Compound & Space group & Method & Cell volume per atom [Å^3/atom] \\
\hline
WCu2Al & P4mm & r²SCAN & 13 \\